Calculated properties

LiAuMoO4 (space group I-4) by LDA (remark: doubtful: it relaxed to a cell whose proportions differ from the given one's by over 8%) → formation energy -1.67 eV/atom
InRhF6 (space group #148) by r²SCAN+SOC → formation energy -2.29 eV/atom
CsYTlInI6 (space group #146) by LDA (remark: doubtful: it includes the strain energy of another functional's geometry) → formation energy -1.32 eV/atom
TaRhPt2 (space group P4/mmm) by RPA@r²SCAN → formation energy -0.71 eV/atom
TiRu2Sb (space group #123) by HSE06 (remark: doubtful: it includes the strain energy of another functional's geometry) → formation energy -0.58 eV/atom
NiCd2Zn3O6 (space group R3) by r2SCAN → formation energy -1.32 eV/atom
AgCuAl2S4 (space group #121) by PBEsol → formation energy -0.77 eV/atom
H2InIBr4 (space group #1) by r²SCAN+D4 → formation energy -0.69 eV/atom
WNi2 (space group #71) by WC (remark: doubtful: it includes the strain energy of another functional's geometry) → formation energy -0.10 eV/atom
In2AlGaSe4 (space group #5) by HSE06 → formation energy -0.68 eV/atom
K6H4IBr (space group #12) by r2SCAN → formation energy -0.80 eV/atom
CuGeNS (space group #186) by r2SCAN → formation energy 0.67 eV/atom
C40 tantalum digermanide by HSE06 (remark: doubtful: it includes the strain energy of another functional's geometry) → formation energy -0.28 eV/atom
Sn2In2STe4 (space group #164) by rVV10 → formation energy -0.31 eV/atom
CuAlI4 (space group I-4) by PET-OMAD-S+D3(BJ) (machine-learned potential) → formation energy -0.76 eV/atom
CsLuScF7 (space group #38) by SevenNet-0 (machine-learned potential) → formation energy -3.82 eV/atom